Simulation summary

| compound | space group | case | theory | remark | result |
|---|---|---|---|---|---|
| Cd₂Zn₂TeSe₃ | R3m, no. 160 | - | LDA | - | volume 26.4 Å³/atom |
| KScO₂ | R3̄m, no. 166 | (112̄0) face, 4.8 Å thick | LDA | - | ionization energy 3.93 eV |
| ordered Mg₀.₅Zn₀.₅O | R3m, no. 160 | point defect Ni_Zn, 1 out of 7 | r²SCAN | - | net spin moment of the cell 2 μB; largest spin moment on one atom 1.675 μB |
| SrCa₂AsBr₃ | P4/mmm, no. 123 | - | GGA-PBEsol | - | hole mass (harmonic mean over directions) 0.305 m_e; shear modulus (Hill average) 22.64 GPa; Young's modulus (Hill average) 56.09 GPa; highest zone-centre vibration of the computed cell 179.3 cm⁻¹; energy of mixing from Ca3AsBr3 and Sr3AsBr3 in the Pm-3m structure 17.25 meV/atom; Poisson's ratio (Hill average) 0.239 |
| LiNiAl₂ | Fm3̄m, no. 225 | (110) face, 4.2 Å thick | GGA-PBE | - | mean distance to the nearest neighbour 2.524 Å; distance between the film's outermost nuclei 3.670 Å; shortest distance between two atoms 2.433 Å |
| ordered InSe₀.₅S₀.₅ | P3m1, no. 156 | 2D slab, 4L | PBE+D3(BJ) | - | cleavage energy 0.31 J/m2 |
| Cs2PdHgI3Cl3 | Fmm2 | - | revTPSS | - | calculated band gap 1.42 eV |
| SnSi₃CGe₃ | Cm, no. 8 | - | GGA-PBEsol | - | lowest optical phonon at the zone centre (negative if imaginary) 72.18 cm⁻¹ |
| YNbV₅Sn₆ | Cmm2, no. 35 | - | LDA | - | calculated band gap 0.00 eV |
| HfGa₂ | I4₁/amd, no. 141 | (001) face, 6.3 Å thick | vdW-DF-C09 | - | density of states within about 0.2 eV of the Fermi level 0.404 states/eV per atom |
| AgAlS₂ | P3m1, no. 156 | (112̄0) face, 12.2 Å thick | GGA-PBEsol | - | mean distance to the nearest neighbour 2.336 Å; distance between the film's outermost nuclei 11.03 Å; shortest distance between two atoms 2.255 Å |
| HfSSe | P2/m | - | GLLB-SC | - | mean electron mass 0.50 m_e |
| SiGe₂N₄ | P1, no. 1 | point defect In_Ge (site 6 of 8), 1 out of 8 | GGA-PBEsol | doubtful | substitution energy 3.04 eV |
| ordered Zr₀.₅Ti₀.₅Si | P2₁/m, no. 11 | (100) face, 5.1 Å thick | r²SCAN | - | work function 3.71 eV |
| BaSrZr2O6 | Fm-3m | - | r²SCAN | - | density 5.726 g/cm³; mean distance to the nearest neighbour 2.263 Å; lattice constant a 8.359 Å; mean distance from Zr to its 6 nearest neighbours 2.090 Å |
| monoclinic NaOH | - | (010) face, 10.1 Å thick | GGA-PBE | - | electron affinity 1.36 eV |
| ordered Sc₀.₇₅In₀.₂₅N | P4/mmm, no. 123 | point defect O_N (next to 6 Sc), 1 out of 16 | MACE-MPA-0 (machine-learned potential) | - | substitution energy -3.06 eV |
| Co₂FeAl | P4/mmm, no. 123 | point defect Ge_Al, doped with 25% germanium | GGA-PBEsol | - | density of states within about 0.4 eV of the Fermi level 0.497 states/eV per atom; spin polarisation near the Fermi level -18.90 %; net spin moment of the cell 20.84 μB; largest spin moment on one atom 2.869 μB |
| wurtzite CdS | P63mc | Mn substituting for Cd, 25% Mn | LDA | - | lattice constant a 4.035 Å; lattice constant c 6.552 Å; mean distance from the doped site to its 4 nearest neighbours 2.392 Å; change in volume per atom -4.154 % |
| FeTi₂S₂Se₂ | C2/m, no. 12 | (010) face, 8.4 Å thick | r²SCAN | doubtful | work function 4.78 eV |
| HfZrSe4 | P21/m | sheet, 1 layer | PBE+D3(BJ) | - | electron affinity 5.08 eV |
| ordered AlSb₀.₂₅P₀.₇₅ | P4̄3m, no. 215 | point defect Sn_Sb, 1 out of 4 | GGA-PBEsol | - | substitution energy 1.58 eV |
| Hf₂ZrS₆ | - | 2D slab | GGA-PBEsol | - | ionization energy 6.34 eV |
| Zr2TiSnN4Cl4 | Fmm2 | - | PBE+rVV10L | - | calculated band gap 1.31 eV |
| Rb2AgInBr6 | Fm-3m | - | GGA-PBE | doubtful: it includes the strain energy of another functional's geometry | energy of formation -1.19 eV/atom |
| ScInGa₃AlN₆ | Cm, no. 8 | - | AM05 | - | energy of mixing from In2Ga3AlN6 and Sc2Ga3AlN6 in the Cm structure -8.969 meV/atom |
| ordered Hf₀.₅Zr₀.₅C | R3̄m, no. 166 | neutral point defect V_Hf, cell size N_atoms = 28 | GGA-PBE | - | density of states within about 0.4 eV of the Fermi level 0.289 states/eV per atom |
| AgCuIn2Te4 | I-4 | Pb substituting for In (site 1 of 2), 1 in 8 | TPSS | doubtful: it includes the strain energy of another functional's geometry | substitution energy 0.81 eV |
| TaNbW₂Si₈ | Cmm2, no. 35 | (010) face, 8.0 Å thick | GGA-PBEsol | - | work function 4.34 eV |
| RbSrCO3F | P-6m2 | (11-20) surface, 13.2 Å film | r2SCAN+D3(BJ) | - | surface energy 0.60 J/m2 |
| ordered GaTe₀.₅Se₀.₅ | P3m1, no. 156 | - | PET-OMat-S+D3(BJ) (machine-learned potential) | - | lowest optical phonon at the zone centre (negative if imaginary) 19.96 cm⁻¹ |
| InGaAlP₃ | Imm2, no. 44 | (010) face, 6.0 Å thick | r²SCAN | doubtful: it includes the strain energy of another functional's geometry | surface energy 0.93 J/m2 |